{"compound": "21H-silicon carbide", "method": "DFT-r2SCAN", "vibrational free energy (50 K) [meV/atom]": 112, "vibrational free energy (100 K) [meV/atom]": 112, "vibrational free energy (200 K) [meV/atom]": 110, "vibrational free energy (298 K) [meV/atom]": 104, "vibrational free energy (600 K) [meV/atom]": 58, "vibrational free energy (1000 K) [meV/atom]": -50}